DFT results

Compound  System  Functional  Remark  Average Bader atomic charge before the modification, for lifted surface O bonded to 2 of the added H [e]  Mean Bader charge after the modification, lifted surface O bonded to 2 H of the added atoms [e]  Mean intact O–Hf back-bond length prior to modification for a raised surface O atom that binds 2 added H [Å]  Mean bond length after surface treatment for the retained back bonds to hafnium of a lifted surface oxygen atom binding 2 added H [Å]
rearranged F-bearing amorphous HfO2 surface at an adsorbed HF coverage of 3.3 nm⁻²  lateral cell area of 1.20 nm²  r²SCAN+rVV10  a rebuilt layer, which a real surface needn't reach; one patch of a glass that a learned potential made  -1.28  -1.23  1.955  2.198